Calculated properties

When ULi6O6 in #166 (+2% biaxial strain in the (0001) plane) is calculated with hybrid DFT (HSE06) (remark: doubtful), the mean electron mass is 8.87 electron masses.
When Ca2KCsSb2 in #99 is calculated with LDA+SOC, the mean electron mass is 0.59 electron masses.
When HP1-SiS2 in #14 (-1.2% uniaxial strain along [001]) is calculated with BEEF-vdW (remark: doubtful), the mean electron mass is 0.92 electron masses.
We ran TASK on CTe2 in Pbcn (at 0.5 GPa) (remark: doubtful) and found that its mean electron mass is 0.69 electron masses.
We ran r2SCAN+D3(BJ) on MgP4O8 in #2 (remark: doubtful) and found that its mean electron mass is 5.20 electron masses.
We ran DFT (r2SCAN) on AgAsF4 in #123 and found that its mean electron mass is 0.50 electron masses.
When Al2HfF8 in #12 (-1% biaxial strain in the (010) plane) is calculated with DFT (r2SCAN) (remark: doubtful), the mean electron mass is 7.26 electron masses.
When TiAl2BaO6 in #148 is calculated with HLE16 (remark: doubtful), the mean electron mass is 3.21 electron masses.
When CdPbSSe in #8 (on the lattice of PbHgSSe) is calculated with DFT (PBEsol), the mean electron mass is 0.22 electron masses.
We ran optB88-vdW on CH4N2O in #113 (at 3 GPa) and found that its mean electron mass is 0.80 electron masses.
We ran GLLB-SC on ZnAg2F4 in #139 and found that its mean electron mass is 0.48 electron masses.
When Föppl-structure LiO (+1.5% uniaxial strain along [1-100], other dimensions held) is calculated with DFT (r2SCAN), the mean electron mass is 0.93 electron masses.
We ran LAK on K2CAs2 in #12 and found that its mean electron mass is 1.16 electron masses.
When C7H7IN2O in #2 is calculated with vdW-DF3-opt2, the mean electron mass is 2.88 electron masses.
When C10H8N2S in #2 (at 1.5 GPa) is calculated with DFT-LDA, the mean electron mass is 2.51 electron masses.
We ran DFT (PBEsol) on CdPbSeTe in #156 and found that its mean electron mass is 0.33 electron masses.
When C2H4N2S2 in P21/c is calculated with DFT-LDA, the mean electron mass is 1.15 electron masses.
When HfBi2CaO6 in #146 is calculated with TASK, the mean electron mass is 0.89 electron masses.
When Sb4Ta2O11 in P-1 is calculated with DFT (PBEsol) (remark: doubtful), the mean electron mass is 1.09 electron masses.
When ScMgNO in #57 is calculated with LAK, the mean electron mass is 0.71 electron masses.
When C18H8N4O2 in C2/m (at 1.5 GPa) is calculated with HSE06+D3 (remark: doubtful), the mean electron mass is 1.27 electron masses.
We ran DFT (r2SCAN) on high-pressure clinoenstatite (MgSiO3) in C2/c (+2% biaxial strain in the (100) plane, other dimensions held) and found that its mean electron mass is 0.42 electron masses.
When C10HgMn2O10 in #2 (at 4.5 GPa) is calculated with optPBE-vdW (remark: doubtful), the mean electron mass is 2.29 electron masses.
We ran r2SCAN+rVV10 on FeK2Se2 in #72 (remark: doubtful) and found that its mean electron mass is 1.68 electron masses.